Calculated properties

- gaseous Ga(SiHCl2)(CH3)2: ωB97X-D3(BJ) permanent electric dipole moment (μ) 2.85 D
- wurtzite-structure AlN with 27.1% of its cation sites occupied by Sc, zero stress, single Al$_{35}$Sc$_{13}$N$_{48}$ SQS, lowest-energy unconstrained switching path found, 48 f.u. reversed: HSE06 on r2SCAN+rVV10 geometries (remark: not checked against measurements) ferroelectric switching barrier 69.8 meV per formula unit
- α-aluminum(III) oxide, aluminum vacancy complexed with a carbon dopant on an aluminum site (V$_\text{Al}$–C$_\text{Al}$), Q = 0, S = 1, ~C1: DD-PBE0 on HSE06 geometries (remark: the ground state is unsure) total aluminum spin population -0.04 electrons, total carbon spin population 0.00 electrons, total oxygen spin population 2.04 electrons
- WSi$_2$ (tungsten silicide) [I4/mmm], (211) surface, outer planes as cut: Si/Si/W/Si at depths of 0.0/0.5/0.9/1.4 Å, axes: 3.2 × 3.2 × 7.9 Å: r2SCAN+rVV10//rev-vdW-DF2 (remark: not checked against measurements) work function φ 5.19 eV; vs experiment: WSi2 (I4/mmm): work function 4.62 eV
- H$_{12}$Si$_{108}$ model of a-Si:H with 10% H, one CH4 molecule, most favorable site in one cell, center to nearest glass atom 2.09 Å before insertion, shortest contact after insertion 2.06 Å for H–H: r2SCAN+rVV10 (remark: not checked against measurements; a learned potential made the glass) dissolution energy (referenced to the free gas, negative if favorable) 0.23 eV, vibrational zero-point contribution to the solution energy E$_{sol}$ 0.07 eV
- clean Cu(111), F atom (bonded to 3 Cu of the surface; one of 3 alike) of reacted BrF3 (split into Br (on Cu) and 3 × F (on Cu)), adsorbate coverage of 1.14 per nm²: RPBE ΔSCF on r2SCAN+rVV10 geometries (remark: not checked against measurements; other products may be lower) ΔE$_B$(F 1s) vs. the mean for inequivalent Br-bound F in BrF$_3$(g) after adding the work function Φ of the adsorbate-free surface -4.75 eV
- HF on unpassivated hexagonal La$_2$O$_3$(0001), coverage 0.83 per nm², reacted: split into F (on La) and H (on O), 1 F-H bond opened: HSE06-D3//r2SCAN+rVV10 (remark: not checked against measurements) reaction energy for chemisorption from the gas, with reaction at the surface (negative = exothermic) -1.55 eV
- Al(CH$_3$)$_3$ + IrF$_6$ → Al(CH$_3$)$_3$F + IrF$_5$ reaction with all species adsorbed on Al/Ir-terminated IrAl(110): rev-vdW-DF2 (remark: this method missed its lab check; a bond is so stretched that an adsorbate may be little more than its pieces; the surface itself rearranges; the barrier may be far too high, as the path may not begin at the reactant's lowest pose; only an estimate, as no saddle converged) ΔE‡ from the separately adsorbed reactants 0.74 eV
- polar Pca2₁ phase of Hf$_{0.5}$Zr$_{0.5}$O$_2$ with 6.25 cat.% Ce, (001) epitaxial film, biaxial strain of -2%, alloy modelled by one Hf$_{15}$Zr$_{15}$Ce$_2$O$_{64}$ SQS, spatially uniform switching by oxygen transit through the metal planes, via Pbcm: HSE06 on r2SCAN+rVV10 geometries theoretical band gap (at the transition state) 3.98 eV
- Si adatom on fcc Ir(111), one per surface cell, surface area per cell: 102 Å²: r²SCAN average Ir-Si bonding distance, added atoms to substrate atoms 2.34 Å
- Cl$_2$ on the bare InP(110) surface, intact molecule, surface coverage 0.68 nm^-2: r2SCAN+rVV10 (remark: at best metastable, as a reacted form is lower in r2SCAN+rVV10) shortest adsorbate–surface Cl–In distance 2.63 Å, maximum change in Cl–Cl bond length upon adsorption 0.214 Å
- tellurium-I, substitutional sulfur (S$_\text{Te}$), best-case growth conditions for incorporation, μ_S = 0 eV and μ_Te = 0 eV with the elemental standard states as zero: r2SCAN+rVV10 with HSE06 band edges (remark: an unsure finite-size correction; not checked against measurements) formation energy at the VBM for charge state 0 0.23 eV, formation energy at the VBM for charge state -2 1.92 eV, defect formation energy at mid-gap 0.23 eV